Calculated properties

RbHg2AlTe4 (space group I222) by HSE06 → m_e* 0.24 m_e
Sb6MoO12 (space group R-3) by MS-B86bl (remark: doubtful) → m_e* 1.44 m_e
Ba2AlGeP (space group P21/m) by r2SCAN → m_e* 0.46 m_e
C5H11NO2 (space group P21/c), at a pressure of 2 GPa by r2SCAN+D3(BJ)-ATM → m_e* 3.19 m_e